Calculated properties

Sc3Pd2In4 in P-6 / DFT (PBEsol) / density of states N(E) averaged over approximately EF ± 0.4 eV 0.433 states/eV per atom
SiGe in P4122, (001) slab, 12.5 Å film, hydrogen-capped / DFT (PBEsol) / VBM depth below vacuum 4.8 eV
RbCuTe3 in C2/c, (001) slab, 3.8 Å film / DFT (r2SCAN) / surface energy 0.2 J/m^2
TaMoRh3Co3 in P-6m2, H_i^0 center, 24-atom cell / DFT (LDA) (remark: doubtful: the result may have an error that comes from the set-up or the analysis) / density of states N(E) averaged over approximately EF ± 0.4 eV 0.836 states/eV per atom